First-principles data

Within r2SCAN, HPoY (P-6m2, no. 187) is found to have a principal EFG component Vzz at the Y site of 2.23 ×10²¹ V/m², an electric field gradient asymmetry η at the yttrium nucleus of 0.00, a principal EFG component Vzz at the H site of -0.33 ×10²¹ V/m², an electric field gradient asymmetry η at the hydrogen nucleus of 0.00, an absolute value of eQV_zz/h at the hydrogen nucleus of 0.023 MHz and a highest-frequency H NQR line of 0.017 MHz.
Within r2SCAN, LaRhAu2 (C2/c) is found to have a principal EFG component Vzz at the La site of -12.2 ×10²¹ V/m², an electric field gradient asymmetry η at the lanthanum nucleus of 0.57, an absolute value of eQV_zz/h at the lanthanum nucleus of 60.9 MHz, a highest-frequency La NQR line of 12.6 MHz, a principal EFG component Vzz at the Rh site of 11.8 ×10²¹ V/m² and an electric field gradient asymmetry η at the rhodium nucleus of 0.81.
Within r²SCAN+rVV10, BrHITl (R3m, no. 160) is found to have a principal EFG component Vzz at the Tl site of 2.78 ×10²¹ V/m², an electric field gradient asymmetry η at the thallium nucleus of 0.00, a principal EFG component Vzz at the H site of 0.92 ×10²¹ V/m², an electric field gradient asymmetry η at the hydrogen nucleus of 0.00, an absolute value of eQV_zz/h at the hydrogen nucleus of 0.064 MHz and a highest-frequency H NQR line of 0.048 MHz.
silver hexafluorophosphate (R-3m, no. 166) was studied in r²SCAN+rVV10, where its principal EFG component Vzz at the Ag site equals -0.64 ×10²¹ V/m², its electric field gradient asymmetry η at the silver nucleus equals 0.00, its principal EFG component Vzz at the P site equals -0.082 ×10²¹ V/m², its electric field gradient asymmetry η at the phosphorus nucleus equals 0.01, its principal EFG component Vzz at the F site equals 19.2 ×10²¹ V/m² and its electric field gradient asymmetry η at the fluorine nucleus equals 0.18.
Within r²SCAN+rVV10, C8H10Br3Cu2NO2 (P-1, no. 2) is found to have a principal EFG component Vzz at the N site of -1.56 ×10²¹ V/m², an electric field gradient asymmetry η at the nitrogen nucleus of 0.03, an absolute value of eQV_zz/h at the nitrogen nucleus of 0.772 MHz and a highest-frequency N NQR line of 0.585 MHz.
CIn2NZr4 (P-3m1, no. 164) was studied in r2SCAN, where its principal EFG component Vzz at the N site equals -0.46 ×10²¹ V/m², its electric field gradient asymmetry η at the nitrogen nucleus equals 0.00, its absolute value of eQV_zz/h at the nitrogen nucleus equals 0.226 MHz and its highest-frequency N NQR line equals 0.170 MHz.
AsFrH2O4 (Fdd2, no. 43) was studied in r2SCAN, where its principal EFG component Vzz at the Fr site equals 10.6 ×10²¹ V/m², its electric field gradient asymmetry η at the francium nucleus equals 0.90, its principal EFG component Vzz at the H site equals 2.07 ×10²¹ V/m², its electric field gradient asymmetry η at the hydrogen nucleus equals 0.13, its absolute value of eQV_zz/h at the hydrogen nucleus equals 0.143 MHz and its highest-frequency H NQR line equals 0.112 MHz.
Within r2SCAN, Ba2MgPt4Sb3 (P-4m2, no. 115) is found to have a principal EFG component Vzz at the Ba site of -1.90 ×10²¹ V/m², an electric field gradient asymmetry η at the barium nucleus of 0.28, an absolute value of eQV_zz/h at the barium nucleus of 10.8 MHz, a highest-frequency Ba NQR line of 5.48 MHz, a principal EFG component Vzz at the Mg site of 1.28 ×10²¹ V/m² and an electric field gradient asymmetry η at the magnesium nucleus of 0.00.
alpha-germanium telluride (R3m, no. 160) was studied in r²SCAN+rVV10, where its principal EFG component Vzz at the Ge site equals -1.64 ×10²¹ V/m², its electric field gradient asymmetry η at the germanium nucleus equals 0.00, its absolute value of eQV_zz/h at the germanium nucleus equals 7.75 MHz, its highest-frequency Ge NQR line equals 1.29 MHz, its principal EFG component Vzz at the Te site equals -5.28 ×10²¹ V/m² and its electric field gradient asymmetry η at the tellurium nucleus equals 0.00.
P2ScY (R-3m, no. 166) was studied in r2SCAN, where its principal EFG component Vzz at the Y site equals 0.19 ×10²¹ V/m², its electric field gradient asymmetry η at the yttrium nucleus equals 0.00, its principal EFG component Vzz at the Sc site equals -0.03 ×10²¹ V/m², its principal EFG component Vzz at the P site equals 0.06 ×10²¹ V/m² and its electric field gradient asymmetry η at the phosphorus nucleus equals 0.00.
Within r2SCAN, Tl2SrCr2O8 (R-3m) is found to have a principal EFG component Vzz at the Tl site of -6.13 ×10²¹ V/m², an electric field gradient asymmetry η at the thallium nucleus of 0.00, a principal EFG component Vzz at the Sr site of -10.8 ×10²¹ V/m², an electric field gradient asymmetry η at the strontium nucleus of 0.00, an absolute value of eQV_zz/h at the strontium nucleus of 79.4 MHz and a highest-frequency Sr NQR line of 13.2 MHz.
MoNb2Pd (P4/mmm, no. 123) was studied in r2SCAN, where its principal EFG component Vzz at the Nb site equals 2.97 ×10²¹ V/m², its electric field gradient asymmetry η at the niobium nucleus equals 0.00, its absolute value of eQV_zz/h at the niobium nucleus equals 23.0 MHz, its highest-frequency Nb NQR line equals 3.84 MHz, its principal EFG component Vzz at the Mo site equals 4.48 ×10²¹ V/m² and its electric field gradient asymmetry η at the molybdenum nucleus equals 0.00.
ClFeO4W (P4/nmm, no. 129) was studied in r²SCAN+U+rVV10, where its principal EFG component Vzz at the Fe site equals 7.30 ×10²¹ V/m², its electric field gradient asymmetry η at the iron nucleus equals 0.00, its principal EFG component Vzz at the W site equals 2.03 ×10²¹ V/m², its electric field gradient asymmetry η at the tungsten nucleus equals 0.13, its principal EFG component Vzz at the O site equals 4.22 ×10²¹ V/m² and its electric field gradient asymmetry η at the oxygen nucleus equals 0.26.
Within r²SCAN+rVV10, AgBaS4V (P21/m, no. 11) is found to have a principal EFG component Vzz at the Ag site of -8.91 ×10²¹ V/m², an electric field gradient asymmetry η at the silver nucleus of 0.54, a principal EFG component Vzz at the Ba site of -5.62 ×10²¹ V/m², an electric field gradient asymmetry η at the barium nucleus of 0.18, an absolute value of eQV_zz/h at the barium nucleus of 32.1 MHz and a highest-frequency Ba NQR line of 16.1 MHz.
SrYZn2 (P4/mmm, no. 123) was studied in r2SCAN, where its principal EFG component Vzz at the Zn site equals -0.60 ×10²¹ V/m², its electric field gradient asymmetry η at the zinc nucleus equals 0.00, its absolute value of eQV_zz/h at the zinc nucleus equals 1.77 MHz and its highest-frequency Zn NQR line equals 0.531 MHz.
BaF8Sn2V (P-1, no. 2) was studied in r²SCAN+U, where its principal EFG component Vzz at the Ba site equals 16.0 ×10²¹ V/m², its electric field gradient asymmetry η at the barium nucleus equals 0.62, its absolute value of eQV_zz/h at the barium nucleus equals 91.3 MHz, its highest-frequency Ba NQR line equals 48.5 MHz, its principal EFG component Vzz at the Sn site equals -19.3 ×10²¹ V/m² and its electric field gradient asymmetry η at the tin nucleus equals 0.18.
Within r2SCAN, Cu2Ga9La3 (Immm, no. 71) is found to have a principal EFG component Vzz at the Cu site of 0.25 ×10²¹ V/m², an electric field gradient asymmetry η at the copper nucleus of 0.03, an absolute value of eQV_zz/h at the copper nucleus of 1.32 MHz and a highest-frequency Cu NQR line of 0.658 MHz.
1T-chromium disulfide was studied in r²SCAN+rVV10, where its principal EFG component Vzz at the Cr site equals -1.27 ×10²¹ V/m², its electric field gradient asymmetry η at the chromium nucleus equals 0.00, its absolute value of eQV_zz/h at the chromium nucleus equals 4.61 MHz, its highest-frequency Cr NQR line equals 2.30 MHz, its principal EFG component Vzz at the S site equals -1.30 ×10²¹ V/m² and its electric field gradient asymmetry η at the sulfur nucleus equals 0.00.
CuLaSe2SrTe (Cmcm, no. 63) was studied in r²SCAN+rVV10, where its principal EFG component Vzz at the Te site equals -13.4 ×10²¹ V/m², its electric field gradient asymmetry η at the tellurium nucleus equals 0.48, its principal EFG component Vzz at the Se site equals 10.9 ×10²¹ V/m² and its electric field gradient asymmetry η at the selenium nucleus equals 0.07.
Within r²SCAN+rVV10, Ba5Bi6In2 (Pbam, no. 55) is found to have a principal EFG component Vzz at the In site of 8.34 ×10²¹ V/m², an electric field gradient asymmetry η at the indium nucleus of 0.18, an absolute value of eQV_zz/h at the indium nucleus of 156 MHz and a highest-frequency In NQR line of 25.9 MHz.
Within r2SCAN, IrO3Sr2 (Immm, no. 71) is found to have a principal EFG component Vzz at the Sr site of -0.21 ×10²¹ V/m², an electric field gradient asymmetry η at the strontium nucleus of 0.87, an absolute value of eQV_zz/h at the strontium nucleus of 1.55 MHz and a highest-frequency Sr NQR line of 0.242 MHz.
AgAu3Cu (C2/m, no. 12) was studied in r2SCAN, where its principal EFG component Vzz at the Cu site equals -1.03 ×10²¹ V/m², its electric field gradient asymmetry η at the copper nucleus equals 0.23, its absolute value of eQV_zz/h at the copper nucleus equals 5.50 MHz, its highest-frequency Cu NQR line equals 2.77 MHz, its principal EFG component Vzz at the Ag site equals -1.91 ×10²¹ V/m² and its electric field gradient asymmetry η at the silver nucleus equals 0.35.
K2Nb2O7Ra (I4/mmm, no. 139) was studied in r2SCAN, where its principal EFG component Vzz at the K site equals -0.52 ×10²¹ V/m², its electric field gradient asymmetry η at the potassium nucleus equals 0.00, its absolute value of eQV_zz/h at the potassium nucleus equals 0.763 MHz, its highest-frequency K NQR line equals 0.382 MHz, its principal EFG component Vzz at the Ra site equals 8.10 ×10²¹ V/m² and its electric field gradient asymmetry η at the radium nucleus equals 0.00.
CdSn5Br12 (C2/m) was studied in r²SCAN+rVV10, where its principal EFG component Vzz at the Cd site equals 0.94 ×10²¹ V/m² and its electric field gradient asymmetry η at the cadmium nucleus equals 0.15.